1. 3C-SiC, Ga_Si center, q = -1, defect density 1×10²⁰ cm⁻³, without phonon-carrier scattering: r2SCAN + T-matrix and Boltzmann transport (remark: this method missed its lab check on dopants that give free carriers; may not be converged in the phonon mesh) κ_lat at 300 K with the defects modeled as pure mass disorder 276 W/mK